| Compound | Case | Method | Remark | Result |
|---|---|---|---|---|
| Pr-doped monoclinic Hf<sub>0.5</sub>Zr<sub>0.5</sub>O<sub>2</sub> (P21/c) with Pr on 12.5% of cation sites and charge-compensating vacancies on 3.12% of O sites | zero external stress, random alloy modelled by one Hf<sub>14</sub>Zr<sub>14</sub>Pr<sub>4</sub>O<sub>62</sub> SQS | r2SCAN+rVV10 | - | monoclinic β angle 98.5 °; crystal volume per cation-sublattice site 35.82 Å³ |
| perovskite SrHfO3 with 6 Sn for Hf in 8 formula units | one quasi-random cell, stress-free, space group P-1 | DFT-PBEsol | not checked against measurements | lowest Γ-point optical phonon frequency (40-atom cell, no LO-TO splitting) 71 cm^-1; frequency of the hardest optical Γ mode in the 40-atom cell with no LO-TO correction 790 cm^-1 |
| reaction Al(N(CH3)2)2(MeCp)* → Al(N(CH3)2)2* + (MeCp)* on Al-terminated D023-ZrAl3(110) | - | rev-vdW-DF2 | this method puts whole depositions too far uphill | energy change of the surface reaction, each species adsorbed on its own -0.24 eV |
| W(110)/a-Al<sub>2</sub>O<sub>3</sub>/W(110) MIM structure with 6.2 added oxygen atoms per nm² | Al atom (bonded to 3 O at 1.73 to 1.78 Å and 1 N at 1.84 Å; bonded to the added N; 3.0 Å into the amorphous Al2O3 from the electrode's outer plane) at N on O's site (1.2 Å outside the electrode's outer plane) in a stack | PBEsol ΔSCF on r2SCAN geometries | atoms' shifts narrowly missed their lab check; one small model of the interface; the stack has a lower, rebuilt form; the oxide's binding energies are probably too high | Fermi-level-referenced Al 2p binding energy (calibrated with one measured line) 74.35 eV |